Computed values

Crystal & System & Method & Remark & Difference in gas-referenced transition-state energy between the covered and clean surfaces (covered − clean) [eV] \\
\hline
the reaction HCOOH* → HCO* + OH* on Ir(111) precovered with 1.9 hfac per nm² & 1.61 nm² cell, hfac: hexafluoroacetylacetonate & RPBE//rev-vdW-DF2 & the clean surface's cell may differ in width & 0.67 \\
reaction H2* → 2 H* on Si-terminated IrSi(011) (axes b < a < c) precovered with 12.7 H per nm² & A = 1.57 nm² & rev-vdW-DF2 & this method missed its lab check on clean surfaces' barriers; DFT didn't follow the whole path; the clean surface's value is doubtful & -0.27 \\
reaction Ni(CH2CHCH2)(Cp)* → Ni(cyclo[CCHCHCHCH])(CH2CHCH2)* + H* on Si-terminated NiSi2(111) precovered with 15.6 Ni per nm² & A = 1.15 nm² & r2SCAN+rVV10//rev-vdW-DF2 & the same calculation in rev-vdW-DF2 missed its lab check on clean surfaces' barriers; it binds differently on the clean surface & -0.94 \\
SiH$_4$* → SiH$_3$* + H* step on a NiSi(111) slab with Ni/Si termination and 1.9 Me-amd per nm² already adsorbed & 1.54 nm² cell, Me-amd: N,N'-dimethylacetamidinate & optB88-vdW//rev-vdW-DF2 & the same calculation in rev-vdW-DF2 missed its lab check on clean surfaces' barriers; the search may have missed a lower arrangement of the layer; the clean surface's cell may differ in width; the clean surface's value is doubtful; it binds differently on the clean surface & 0.23 \\
H elimination from adsorbed SiH$_3$N(CH$_3$)$_2$ to adsorbed SiH$_2$N(CH$_3$)$_2$ on Si-terminated RhSi(011) (MnP-type, lattice axes b < a < c) carrying 10.1 F/nm² & A = 1.58 nm² & RPBE//rev-vdW-DF2 & the layer has a lower arrangement that the search missed; the surface itself rearranges; counts from the reactant's rearranged layer; may include a further rebuilding of the surface; it binds differently on the clean surface & 0.90 \\
HCOOH(ads) → HCOO(ads) + H(ads) on Ru(10$\bar{1}$5) at a C$_2$H$_5$ precoverage of 5.9 nm⁻² & A = 1.35 nm² & RPBE//rev-vdW-DF2 & the layer has a lower arrangement that the search missed; the layer rearranges into a higher form than its reference, and a lower one may exist; the search may have missed a lower arrangement of the layer & 1.32 \\
the reaction SiH3N(CH3)2* → N(CH3)2* + SiH3* on Si-terminated TaSi2(10-12) precovered with 6.5 I per nm² & 1.53 nm² cell & r2SCAN+rVV10//rev-vdW-DF2 & the same calculation in rev-vdW-DF2 missed its lab check on clean surfaces' barriers; the surface itself rearranges; the layer rearranges into a higher form than its reference, and a lower one may exist; the search may have missed a lower arrangement of the layer; it binds differently on the clean surface & 4.10 \\
elementary step SiH$_3$Cl* → SiH$_2$Cl* + H* on RuSi(110) (CsCl structure, Ru/Si termination) precovered with 13.4 O nm⁻² & A = 0.97 nm² & rev-vdW-DF2 & this method missed its lab check on clean surfaces' barriers; the layer has a lower arrangement that the search missed; the surface itself rearranges; counts from the reactant's rearranged layer; may include a further rebuilding of the surface; it binds differently on the clean surface & 2.59 \\